{"compound": "Ti₄ZnRh", "space_group": "No. 129", "system": "+1.5% strain along the [110] axis, no transverse cell relaxation", "method": "r2SCAN meta-GGA", "average nearest-neighbour interatomic distance [Å]": 2.711, "shortest Ti nearest-neighbour distance [Å]": 2.677, "largest Ti–ligand distance in the first coordination shell [Å]": 3.512}
{"compound": "AgAuO2", "space_group": "Cmcm", "system": "on the lattice of NaAuO2", "method": "GGA-PBEsol", "average nearest-neighbour interatomic distance [Å]": 2.128, "avg. NN distance at the Ag site (6 neighbors) [Å]": 2.462}
{"compound": "Cd₂Be₄Se₃Te₃", "space_group": "No. 156", "system": "+2.4% equibiaxial strain in (0001), other strain components zero", "method": "HSE06 hybrid DFT", "average nearest-neighbour interatomic distance [Å]": 2.410, "shortest Cd nearest-neighbour distance [Å]": 2.620, "largest Cd–ligand distance in the first coordination shell [Å]": 2.804}
{"compound": "TiZrO₄", "space_group": "No. 12", "system": "at the lattice parameters of TiWO₄", "method": "r2SCAN meta-GGA", "average nearest-neighbour interatomic distance [Å]": 1.886, "avg. NN distance at the Zr site (6 neighbors) [Å]": 2.060}
{"compound": "Cu₄Sc₄Se₇S", "space_group": "No. 44", "system": "at the lattice parameters of Cu₄In₄Se₇S", "method": "r2SCAN meta-GGA", "average nearest-neighbour interatomic distance [Å]": 2.441, "avg. NN distance at the Sc site (4 neighbors) [Å]": 2.571}
{"compound": "orthorhombic ZnSiN₂", "space_group": "No. 33", "system": "strained +1.8% in shear between [100] and [010]", "method": "HSE06 hybrid DFT", "average nearest-neighbour interatomic distance [Å]": 1.812, "shortest N nearest-neighbour distance [Å]": 1.731, "largest N–ligand distance in the first coordination shell [Å]": 1.753}
{"compound": "InAl3Se2Te4", "space_group": "Imm2", "system": "on the lattice of InSb3Se2Te4", "method": "r2SCAN meta-GGA", "average nearest-neighbour interatomic distance [Å]": 2.843, "avg. NN distance at the Al site (6 neighbors) [Å]": 3.076}
{"compound": "Ta₃HgN", "space_group": "No. 63", "system": "at the lattice parameters of Ta₃ZnN", "method": "r2SCAN meta-GGA", "average nearest-neighbour interatomic distance [Å]": 2.224, "avg. NN distance at the Hg site (8 neighbors) [Å]": 2.753}
{"compound": "HfZr₂NiSi₄", "space_group": "No. 6", "system": "-2.25% equibiaxial strain in (010), other strain components zero", "method": "r2SCAN meta-GGA", "average nearest-neighbour interatomic distance [Å]": 2.452, "shortest Si nearest-neighbour distance [Å]": 2.244, "largest Si–ligand distance in the first coordination shell [Å]": 3.114}
{"compound": "CdSiO₃", "space_group": "No. 148", "system": "at the lattice parameters of ZnSiO₃", "method": "GGA-PBEsol", "average nearest-neighbour interatomic distance [Å]": 1.802, "avg. NN distance at the Cd site (3 neighbors) [Å]": 2.072}
{"compound": "Ga₂TeSe₄", "space_group": "No. 87", "system": "+2% strain along the [001] axis, no transverse cell relaxation", "method": "HSE06 hybrid DFT", "average nearest-neighbour interatomic distance [Å]": 2.494, "shortest Ga nearest-neighbour distance [Å]": 2.441, "largest Ga–ligand distance in the first coordination shell [Å]": 2.441}
{"compound": "defect chalcopyrite CdAl₂Se₄", "space_group": "No. 82", "system": "+1.6% equibiaxial strain in (001), other strain components zero", "method": "r2SCAN meta-GGA", "average nearest-neighbour interatomic distance [Å]": 2.446, "shortest Al nearest-neighbour distance [Å]": 2.405, "largest Al–ligand distance in the first coordination shell [Å]": 2.411}
{"compound": "CuGaSnSe₄", "space_group": "No. 74", "system": "at the lattice parameters of CuAlSnSe₄", "method": "r2SCAN meta-GGA", "average nearest-neighbour interatomic distance [Å]": 2.476, "avg. NN distance at the Ga site (6 neighbors) [Å]": 2.608}
{"compound": "C4H7BrINS2", "space_group": "Cc", "system": "-4.5% uniaxial strain along [100], other dimensions held", "method": "HSE06+D3", "average nearest-neighbour interatomic distance [Å]": 1.388, "shortest S nearest-neighbour distance [Å]": 1.691, "largest S–ligand distance in the first coordination shell [Å]": 1.807}
{"compound": "SrAuS₂", "space_group": "No. 166", "method": "r2SCAN meta-GGA", "average nearest-neighbour interatomic distance [Å]": 2.421, "a [Å]": 4.627, "unit-cell edge length c [Å]": 21.41, "first-shell ⟨d⟩ at the S site [Å]": 2.233}
{"compound": "Pd₂CrTe₄", "space_group": "No. 12", "system": "AFM ↑↑↓↓", "method": "GGA-PBEsol", "average nearest-neighbour interatomic distance [Å]": 2.677}
{"compound": "RbKBa₂Sb₂", "space_group": "No. 187", "system": "at the lattice parameters of CsKBa₂Sb₂", "method": "r2SCAN meta-GGA", "average nearest-neighbour interatomic distance [Å]": 3.608, "avg. NN distance at the Rb site (14 neighbors) [Å]": 3.987}
{"compound": "Cu4InGaAl2S8", "space_group": "Amm2", "system": "+2% uniaxial strain along [100], other dimensions held", "method": "r2SCAN meta-GGA", "average nearest-neighbour interatomic distance [Å]": 2.303, "shortest In nearest-neighbour distance [Å]": 2.477, "largest In–ligand distance in the first coordination shell [Å]": 2.482}
{"compound": "BeCu2GeS4", "space_group": "I-4", "system": "-1.5% biaxial strain in the (001) plane, other dimensions held", "method": "HSE06 hybrid DFT", "average nearest-neighbour interatomic distance [Å]": 2.155, "shortest Be nearest-neighbour distance [Å]": 2.090, "largest Be–ligand distance in the first coordination shell [Å]": 2.090}
{"compound": "Bi2Te3-type In₂Te₃", "system": "strained +2.25% in shear between [11̄00] and [112̄0]", "method": "r²SCAN+D3(BJ)", "average nearest-neighbour interatomic distance [Å]": 2.917, "shortest Te nearest-neighbour distance [Å]": 2.868, "largest Te–ligand distance in the first coordination shell [Å]": 3.176}
{"compound": "BaCaBiBr", "space_group": "R-3m", "system": "-4.5% uniaxial strain along [1-100], other dimensions held", "method": "r2SCAN meta-GGA", "average nearest-neighbour interatomic distance [Å]": 3.176, "shortest Bi nearest-neighbour distance [Å]": 3.134, "largest Bi–ligand distance in the first coordination shell [Å]": 3.709}
{"compound": "Co4CuSe8", "space_group": "F-43m", "system": "+1% biaxial strain in the (111) plane, other dimensions held", "method": "r2SCAN meta-GGA", "average nearest-neighbour interatomic distance [Å]": 2.352, "shortest Se nearest-neighbour distance [Å]": 2.349, "largest Se–ligand distance in the first coordination shell [Å]": 2.403}
{"compound": "ScAl₂C₆", "space_group": "No. 191", "system": "at the lattice parameters of ScAl₂B₆", "method": "r2SCAN meta-GGA", "average nearest-neighbour interatomic distance [Å]": 1.786, "avg. NN distance at the C site (3 neighbors) [Å]": 1.755}
{"compound": "WMo4Si3", "space_group": "I4/mcm", "system": "+2.25% shear strain between [100] and [001]", "method": "r2SCAN meta-GGA", "average nearest-neighbour interatomic distance [Å]": 2.510, "shortest Si nearest-neighbour distance [Å]": 2.468, "largest Si–ligand distance in the first coordination shell [Å]": 2.852}